monoclinic HfO$_{2}$ (space group #14), substitutional S impurity at the O site (SO), charge +3, spin 1/2, on the O site with 3 Hf at a mean 2.08 Å, about C1 symmetry, nucleus: O with 1 S at 1.70 Å and 3 Hf at 2.21 to 2.33 Å, 1.7 Å from the atom with the most spin / HSE (remark: this charge is never the stable one) / principal component of A(¹⁷O) with the smallest absolute value 1.32 MHz / intermediate-magnitude principal value of the ¹⁷O hyperfine tensor 4.75 MHz / oxygen-17 hyperfine interaction tensor eigenvalue farthest from zero -72.7 MHz / core correction A$_{1c}$ to the ¹⁷O Fermi-contact hyperfine coupling 19.7 MHz
H-terminated Si$_{0.5}$Ge$_{0.5}$(100)-(2×1) surface with one H per dimer atom, etch step H2O2(g) → H2O (near the surface, with no covalent bond to it) + O (on its neighbour Ge and the site's own Si), with the surface's Ge-Si parted (the first reaction of H2O2 near the Si-Ge dimer bond of (*Ge)2(*GeH)SiH), initial bond lengths at one Si site: Si–H 1.49 Å, Si–Ge 2.38, 2.39, 2.44 Å, cell area 1.22 nm² / HSE06-D3(BJ)//r²SCAN+rVV10 with a ωB97M-V cluster correction (remark: not checked against measurements; one random arrangement of the alloy) / adsorption energy of the unreacted molecule (negative = exothermic) -0.23 eV / energy of reaction, separated reactants to product -4.30 eV
1 ML H(fcc)/Ru(0001), aniline adsorbed, in-plane cell area 1.01 nm², pressure of the gas 10 Pa / transition-state theory on optB88-vdW//r²SCAN+rVV10 (remark: not checked against measurements) / log10 of the equilibrium fractional coverage by the intact molecule at 250 °C, ignoring reactions -5.4
Hf3Ni7 (space group P-1), r2SCAN structure, axes a < b < c / HSE06 + Boltzmann transport with a constant mean free path (remark: the same calculation in r2SCAN missed its lab check) / apparent carrier density 1/(e·abs(⟨R$_{H}$⟩)) at 295 K 5.53 ×10²² cm⁻³ / Hall mobility per nm of mean free path at 295 K 0.504 cm² V⁻¹ s⁻¹